compound	space group	case	method	result
delta′-niobium nitride	No. 194	Pt replacing Nb, sublattice concentration 1/18	HSE03	density of states within about 0.4 eV of the Fermi level 0.158 states/eV per atom
tetragonal CCoPtY2	No. 123	Ni replacing Co, sublattice concentration 1/6	PBEsol	density of states within about 0.4 eV of the Fermi level 0.485 states/eV per atom
inverse trirutile O6V2W	-	P replacing O (site 1 of 2), sublattice concentration 1/24	r2SCAN	density of states within about 0.4 eV of the Fermi level 0.322 states/eV per atom; spin polarisation near the Fermi level 96.56 %; net spin moment of the cell 15 μB; largest spin moment on one atom 1.621 μB
tetragonal CaP3Rh4	No. 123	-	rev-vdW-DF2	density of states within about 0.4 eV of the Fermi level 0.383 states/eV per atom
Hf4P3O	Cmmm	-	PBEsol	density of states within about 0.4 eV of the Fermi level 0.485 states/eV per atom
tetragonal RuTi2	No. 123	neutral vacancy on the Ti sublattice (14-fold site), 24 atoms/cell	r2SCAN	density of states within about 0.4 eV of the Fermi level 0.825 states/eV per atom
monoclinic S3Zr2	No. 12	neutral vacancy on the S sublattice (site 2 of 2), 30 atoms/cell	HSE06	density of states within about 0.4 eV of the Fermi level 0.292 states/eV per atom
tetragonal Ca2GaPt7Si3	No. 119	neutral vacancy on the Pt sublattice (site 2 of 4), 26 atoms/cell	LDA	density of states within about 0.4 eV of the Fermi level 0.301 states/eV per atom